Calculated properties

Nb4 Ti1 (space group C2/m), +1.6% [100] uniaxial strain / PBEsol / near-Fermi-level density of states (DOS, window half-width ≈ 0.2 eV): 1.439 states/eV per atom / strain energy E_s: 1.580 meV/atom / uniaxial tensile stress (negative in compression): 2.045 GPa